Q: What does OFR2 give for ZrRhGa (space group Pnma)?
A: The calculated energy band gap is 0.00 eV.

Q: What does GW (G0W0 from r²SCAN) give for Pb4Se2SnTe3 (space group R-3m, rhombohedral) ((0001) biaxial strain, ε = +1.5%)?
A: The calculated energy band gap is 0.50 eV.

Q: What does HSE06 hybrid DFT give for ordered Ca0.5Sr0.5VO3 (space group I-42m, tetragonal) (4 GPa)?
A: The calculated energy band gap is 0.00 eV.

Q: What does DD-r²SCANH give for Rb2NaCoH6 (space group P-3m1)?
A: The calculated energy band gap is 6.14 eV.

Q: What does HISS give for OPRuY (space group P4/nmm, tetragonal) ((001) biaxial strain, ε = -0.5%)?
A: The calculated energy band gap is 0.00 eV.

Q: What does HSE06+D3(BJ) give for ordered TiVS0.5Se3.5 (space group P3m1, trigonal)?
A: The calculated energy band gap is 0.00 eV.

Task: estimate the HSE06 hybrid DFT result for CrNaS2 (space group P-3m1, trigonal) (at the lattice parameters of NaCrSe2).
Answer: calculated energy band gap 2.23 eV

Task: estimate the HSE06+D3 result for Ga2S4Zn (space group P-3m1, trigonal).
Answer: calculated energy band gap 1.63 eV

Q: What does DFT (PBEsol) give for InIrLiNb (space group F-43m, cubic)?
A: The calculated energy band gap is 0.49 eV.

Task: estimate the rev-vdW-DF2 result for S (space group C2/c, monoclinic).
Answer: calculated energy band gap 1.80 eV
In the lab, S (Fddd) shows a band gap of 2.6 eV (300 K).

Q: What does PBEsol+D3 give for C2H3AuClN (space group P21/m, monoclinic)?
A: The calculated energy band gap is 3.21 eV.

Q: What does GW (G0W0 from PBE) give for AgCd2InSe4 (space group I-42m)?
A: The calculated energy band gap is 0.83 eV.